- rhombohedral Ti5N6H2(0001) slab (R-3m): r²SCAN work function 2.46 eV
- NbMo2O6 (P42/mnm), (100) surface: r²SCAN work function 5.38 eV
- antiperovskite Ni3InN(210) slab, treated as non-magnetic: r2SCAN+rVV10 work function 4.70 eV
- orthorhombic Zr3Ni(010) slab (Cmcm), treated as non-magnetic: r²SCAN work function 3.97 eV